{"formula": "Zr2CoGa8", "sg": "P4/mmm, tetragonal", "xc": "r2SCAN", "volume [Å³/atom]": 16.3}
{"formula": "WTeSe", "sg": "P-3m1, trigonal", "xc": "r2SCAN+rVV10", "volume [Å³/atom]": 23.1}
{"formula": "X1-Nd2SiO5", "xc": "r2SCAN", "volume [Å³/atom]": 13.8}
{"formula": "Ti8N7", "sg": "P-3m1, trigonal", "xc": "r2SCAN", "volume [Å³/atom]": 10.0}
{"formula": "LiNiGaAl", "sg": "F-43m, cubic", "xc": "r2SCAN", "volume [Å³/atom]": 12.4}
{"formula": "ScZrZnGa3Al10", "sg": "P4mm, tetragonal", "xc": "r2SCAN", "volume [Å³/atom]": 16.4}
{"formula": "BaAg9", "sg": "P-31m, trigonal", "xc": "r2SCAN", "volume [Å³/atom]": 22.6}
{"formula": "CsBiHgS3", "sg": "Cmcm", "xc": "HSEsol", "volume [Å³/atom]": 28.8}